First-principles data

LDA gives a Re-on-Ti substitution in AlB2-type titanium diboride (space group P6/mmm) (1/8 substitution) (remark: doubtful: it includes the strain energy of another functional's geometry) a substitution energy of 3.15 eV.

PET-MAD-S 1.6 (machine-learned potential) predicts that a Ta-on-Hf substitution in cubic K2HfPoO6 (space group Fm-3m) (1/4 substitution) has a substitution energy of 0.17 eV.